Computed values

Task: estimate the r2SCAN+rVV10 result for a (11-22) slab of germanium diselenide (GeSe2) [P-3m1].
Answer: surface energy 0.24 J/m2

Q: What does r2SCAN meta-GGA give for the (101) surface of CaZr2Ir2 [I4/mmm]?
A: The surface energy is 1.52 J/m2.

Q: What does r2SCAN meta-GGA give for the (11-20) surface of Ti3MnCo4 [R-3m]?
A: The surface energy is 2.47 J/m2.

Q: What does r2SCAN meta-GGA give for NaCl-type cerium monoxide (1 0 0)?
A: The surface energy is 0.99 J/m2.